Calculations on Mn3Ir5 (Cmmm) with r²SCAN yield an E_form of -0.33 eV atom⁻¹.
Calculations on Sr2Au3 (R-3m) with r2SCAN+rVV10 yield an E_form of -0.68 eV atom⁻¹.
With r²SCAN, we obtain for Rb3AuO (rubidium auride oxide) (Pnma) an E_form of -0.76 eV atom⁻¹.
Calculations on Fe3Co2Ge3 (Cmcm) with r²SCAN yield an E_form of 0.04 eV atom⁻¹.
Calculations on FeOsAl4 (I41/amd) with r²SCAN yield an E_form of -0.42 eV atom⁻¹.
Calculations on TiSn4O6 (P-421c) with GGA-PBEsol yield an E_form of -1.78 eV atom⁻¹.
Calculations on LuBiAsCl3 (P-3) with r2SCAN+rVV10 yield an E_form of -1.71 eV atom⁻¹.
Calculations on Lu2W3O12 (R-3c) with r²SCAN yield an E_form of -2.83 eV atom⁻¹.
Calculations on FeCo5Ge2 (P4/mmm) with r²SCAN yield an E_form of -0.11 eV atom⁻¹.
Calculations on Lu4Ir2N (Fd-3m) with r²SCAN yield an E_form of -1.12 eV atom⁻¹.
Calculations on Rb2CaMgF6 (P4/mbm) with r²SCAN yield an E_form of -3.62 eV atom⁻¹.
With GGA-PBEsol, we obtain for LaNi4Si (Cmmm) an E_form of -0.56 eV atom⁻¹.
Calculations on LiCu3TiTe4 (P-43m) with r²SCAN yield an E_form of -0.54 eV atom⁻¹.
With r2SCAN+rVV10, we obtain for Co2Si3Te3 (R-3) an E_form of -0.14 eV atom⁻¹.
Calculations on Hg8Cd7PdO16 (P-1) with HSE yield an E_form of -0.63 eV atom⁻¹.
With GGA-PBEsol, we obtain for CdTe2 (Pnnm) an E_form of -0.14 eV atom⁻¹.